DFT results

Task: estimate the DFT (r2SCAN) result for an ordered Ga0.75Al0.25As(11-20) slab (space group #156) (8.0 Å slab).
Answer: avg. NN distance rNN 2.422 angstrom, slab thickness between the outermost nuclei 6.439 angstrom and shortest interatomic distance 2.398 angstrom

Task: estimate the DFT (r2SCAN) result for a Ca2Sr3Ba4(010) slab (space group #12) (10.0 Å slab).
Answer: avg. NN distance rNN 4.045 angstrom, slab thickness between the outermost nuclei 6.956 angstrom and shortest interatomic distance 3.924 angstrom

Task: estimate the DFT (r2SCAN) result for the (110) surface of ZrRuRhGa (space group F-43m) (8.8 Å film).
Answer: avg. NN distance rNN 2.642 angstrom, slab thickness between the outermost nuclei 6.805 angstrom and shortest interatomic distance 2.587 angstrom

Task: estimate the DFT (r2SCAN) result for a Sn4In2PdSr2(101) slab (space group #139) (11.4 Å slab).
Answer: avg. NN distance rNN 2.893 angstrom, slab thickness between the outermost nuclei 8.981 angstrom and shortest interatomic distance 2.674 angstrom

Task: estimate the DFT (r2SCAN) result for an IrCa2Sr(001) slab (space group #63) (18.4 Å slab).
Answer: avg. NN distance rNN 2.969 angstrom, slab thickness between the outermost nuclei 17.38 angstrom and shortest interatomic distance 2.870 angstrom

Task: estimate the DFT (r2SCAN) result for a NbZrCGe(11-20) slab (space group #164) (6.5 Å slab).
Answer: avg. NN distance rNN 2.277 angstrom, slab thickness between the outermost nuclei 5.075 angstrom and shortest interatomic distance 2.098 angstrom

Q: What does DFT (r2SCAN) give for a HgAuS(001) slab (space group #12) (19.4 Å slab)?
A: The avg. NN distance rNN is 2.397 angstrom, the slab thickness between the outermost nuclei is 17.45 angstrom and the shortest interatomic distance is 2.310 angstrom.

Q: What does DFT (r2SCAN) give for a BiAuPd4Mg2(11-20) slab (space group #166) (6.8 Å slab)?
A: The avg. NN distance rNN is 2.674 angstrom, the slab thickness between the outermost nuclei is 5.295 angstrom and the shortest interatomic distance is 2.591 angstrom.